Formula, Space group, System, Method, Remark, Result, lab value
AlInO₃, R3, "Zn(Al) center (site 2 of 2), 1 in 8", BEEF-vdW, -, net spin moment of the cell 0.999 μB; largest spin moment on one atom 0.129 μB, -
HfLa₂CaO₆(010), P2₁/c, 11.9 Å film, PBEsol, -, electron affinity 2.02 eV, -
Al₄AgCuCo₂, C222, -, MACE-MPA-0 (machine-learned potential), -, formation energy -0.29 eV/atom, -
CdZnCaTeO₆, R3, -, r2SCAN, -, formation energy -1.78 eV/atom, -
ceria (CeO2), Fm-3m, "C substituting for O, 3.85% C", r2SCAN, doubtful, calculated widest gap near the Fermi level 0.438 eV, undoped CeO2 (Fm-3m): band gap 3.15 eV
Pt2InS3, P-3m1, -, HLE17, -, density of states within about 0.4 eV of the Fermi level 0.347 states/eV per atom, -
CuSbS₂(001), C2/c, 8.0 Å film, MS-B86bl, -, electron affinity 4.10 eV, "CuSbS2 (phase not stated): electron affinity 3.43 eV (measured ionisation energy minus 300 K indirect gap, XPS and optical absorption)"
CoRu₅, R32, -, r2SCAN, -, lattice constant a 4.618 Å; lattice constant c 12.64 Å; density 12.04 g/cm³; mean distance to the nearest neighbour 2.605 Å; shortest distance between two atoms 2.603 Å, -